First-principles data

1. Ba₂SiSe₃S (space group P2₁/m): r2SCAN+rVV10 volume 29.3 Å^3/atom
2. Sr₂CrOsO₆ (space group R3̄): r2SCAN meta-GGA mass per unit volume 7.19 g/cm^3, energy relative to competing phases -76 meV per atom, cohesive energy 5.65 eV/atom
3. TaVMo (space group Imma), (031) surface: r2SCAN meta-GGA workfunction 3.95 eV
4. Ra₂GaPS₅ (space group Pnma), nonmagnetic calculation: r2SCAN+rVV10 B0 29 GPa
5. diaspore-type ScO(OH), (100) surface: r2SCAN+rVV10 surface energy 1.00 J m⁻²
6. P₂O₃F₄ (space group Cmcm): G0W0@r2SCAN theoretical lowest direct G₀W₀ quasiparticle gap including SOC 10.93 eV, theoretical energy of the minimum direct gap above Eg in G₀W₀ with SO coupling 0.05 eV
7. L12 Ti₃Al: r2SCAN meta-GGA magnetic moment per atom 0.00 μB/atom
8. Ca₂LaTaO₆ (space group P2₁): r2SCAN meta-GGA mass per unit volume 6.04 g/cm^3, energy relative to competing phases -16 meV per atom, cohesive energy 6.76 eV/atom